Compound  Symmetry  Functional  Principal component of the electric field gradient at the osmium site [×10²¹ V/m²]  Electric field gradient asymmetry η at the osmium nucleus  Os quadrupolar coupling constant C$_Q$ (absolute value) [MHz]  max. NQR freq. (Os) [MHz]
BaScOsO6  P312  r2SCAN  -31.4  0.00  652  326